First-principles data

Compound & Space group & System & Method & Remark & Result \\
\hline
Si3N4 & P6_3/m & β-Si3N4-type phase, tensile loading in the [2-1-10] direction, all other stresses zero & r2SCAN & - & minimum eigenvalue of the acoustic tensor at 20% tensile strain 55.9 GPa \\
the gas-phase ion-pair formation e⁻ + MoCpCl2 → MoCpCl⁺ + Cl⁻ + e⁻ & - & - & B2GP-PLYP-D3(BJ)//ωB97X-D3(BJ) & not checked against measurements & thermodynamic threshold energy at 0 K 6.87 eV \\
alpha-Al2O3 & R-3c & Ir on Al's site, net spin 1 μB at charge +1 and 0 μB at charge 0 & HISS & such values missed their lab check & Franck–Condon relaxation energy in charge state +1 after a vertical transition from charge state 0 1.05 eV; Huang–Rhys factor for lattice relaxation after the charge-state change 0 → +1, evaluated in charge state +1 12; ħΩ (charge +1, +1/0 configuration coordinate) 84 meV; Franck–Condon relaxation energy in charge state 0 after a vertical transition from charge state +1 1.06 eV; Huang–Rhys factor for lattice relaxation after the charge-state change +1 → 0, evaluated in charge state 0 12; ħΩ (charge 0, +1/0 configuration coordinate) 83 meV \\
β-Ga2O3 & C2/m & oxygen–gallium divacancy, charge state 0, S = 1/2, at the Ga site coordinated by 4 O (average distance 1.84 Å) and the O site coordinated by 3 Ga (average distance 1.91 Å), approximately Cs symmetry & r2SCAN on HSE06 geometries & - & total spin population on the Ga atoms -0.02 electrons; total spin population on the O atoms 1.02 electrons \\